Calculated properties

DFT (PBEsol) predicts that Mg<sub>6</sub>SeS<sub>5</sub> [P31m, #157] has a density of 2.309 g/cm³, a mean distance to the nearest neighbour of 2.455 Å, a lattice constant a of 7.028 Å, a lattice constant c of 6.475 Å, a mean distance from Se to its 4 nearest neighbours of 2.559 Å and a mean distance from S to its 4 nearest neighbours of 2.449 Å.